MnAlSbS in R3m / PET-OMat-S (machine-learned potential) (remark: not the ground state) / lowest optical phonon at the zone centre (negative if imaginary): 55.01 cm⁻¹
Ruddlesden–Popper Ba₃Hf₂S₇ in I4/mmm, #139, +3.6% [110]/[001] shear strain / HSE06 / mean distance to the nearest neighbour: 2.670 Å / shortest distance from Ba to its first shell of neighbours: 3.111 Å / longest distance from Ba to its first shell of neighbours: 3.551 Å
CdHg3S4 in P-43m, +3% biaxial strain in the (110) plane / TM / energy relative to the unstrained cell: 9.066 meV/atom / mean in-plane stress, positive in tension: 2.044 GPa
PtV₂SnS₈ in P2/m, #10 / BEEF-vdW (remark: doubtful: it relaxed to a cell whose proportions differ from the given one's by over 8%) / density of states within about 0.4 eV of the Fermi level: 0.516 states/eV per atom / spin polarisation near the Fermi level: 68.95 % / largest spin moment on one atom: 1.143 μB
NpNi₂ in R3̄m, #166, +0.5% axial strain in the [0001] direction / PBEsol+SOC / magnetic moment: 0.00 μB/atom [observed: unstrained NpNi2 (Fd-3m): saturation moment per atom 0.4 μB]
Hf6Sn2As in P-62m / r2SCAN / volume: 21.0 Å³/atom
CoPtAg₂Al₄ in P4mm, #99 / MS0 / density of states within about 0.2 eV of the Fermi level: 0.252 states/eV per atom / spin polarisation near the Fermi level: -0.79 % / largest spin moment on one atom: 1.025 μB
Co2Pd2Ni in I4mm / PET-OMat-S (machine-learned potential) / formation energy: 0.02 eV/atom
La₂Ni₄ZnGa₃ in P4̄m2, #115, +2.4% axial strain in the [110] direction / MACE-MPA-0 (machine-learned potential) / volume: 17.8 Å³/atom
VTiAs2 in Pmc21, on the lattice of VCrAs2 / HSE06 / calculated band gap: 0.00 eV
Ba₄PBiO in I4mm, #107 / PBEsol / calculated smallest direct gap: 0.467 eV
Cd₃Zn₂Te₅ in I4̄m2, #119 / r2SCAN / volume: 32.5 Å³/atom